Q: What does r2SCAN+rVV10 give for an Ir adatom on Cu(110) (remark: this method missed its lab check on barriers; the adatom is metastable, as it's lower once it enters or rearranges the surface)?
A: The hopping barrier along the easiest diffusion direction is 0.527 eV, the ΔE$_{hop}$, second easiest direction is 2.423 eV and the activation barrier for atomic exchange between the adatom and the surface layer is 0.266 eV.

Q: What does optB88-vdW//rev-vdW-DF2 give for the reaction 1/2 [RhCl(PF3)2]2(g) + 1/4 Si2H6(g) → Rh(s) + 2 PF3(g) + 1/2 SiCl2(g) + 3/4 H2(g) (remark: this method missed its lab check, putting depositions too far uphill)?
A: The reaction energy (electronic) is 0.97 eV, the reaction free energy at 200 °C with each gas at 1 bar is -1.04 eV, the reaction free energy at 300 °C with each gas at 1 bar is -1.41 eV and the reaction free energy at 400 °C with each gas at 1 bar is -1.78 eV.

Task: estimate the transition-state theory on r2SCAN+rVV10 result for the reaction Hf(NMe2)4 → C8H23HfN4* + H* (by C-H scission; Hf(NMe2)4 = tetrakis(dimethylamido)hafnium) at a full inhibitor layer of C6H6 (bound by C6H6 → C6H6*; 2.5 per nm²) on pristine Ru(0001) (1.57 nm² supercell, gas pressure 10 Pa) (remark: not checked against measurements; assumes that the H is carried off; includes a rearrangement of the surface; the inhibitors move aside, over an unknown barrier; with estimated vibrations).
Answer: log₁₀ of the net reaction rate per surface site (s⁻¹) at 150 °C, side reactions ignored -16.5, log₁₀ of the net reaction rate per surface site (s⁻¹) at 250 °C, side reactions ignored -14.7 and log₁₀ of the net reaction rate per surface site (s⁻¹) at 350 °C, side reactions ignored -13.4

Q: What does r2SCAN on r2SCAN+rVV10 geometries give for a missing O atom at the (100) 180° domain wall of ferroelectric orthorhombic Hf$_{0.5}$Zr$_{0.5}$O$_2$ (space group Pca2₁) (with tetragonal displacements continuing across the wall and no slip of the polar layers, alternating cation planes normal to c, charge state 0, 4-fold coordinated oxygen site at (0.25, 0.25, 0.25) in reduced coordinates of the nonpolar parent, 51 Å² of wall per defect, wall motion keeping oxygen in its tetrahedral cation cage) (remark: not checked against measurements; the fixed cell favours places midway through a step; depends on the cell's width)?
A: The easier-direction activation barrier for a domain-wall step across the defect is 0.254 eV, the barrier to the wall stepping through the defect in the less favorable direction is 0.286 eV, the overall migration barrier of the domain wall past the defect in the easier direction is 0.347 eV and the E$_a$ for domain-wall motion past the defect (overall, hard direction) is 0.394 eV.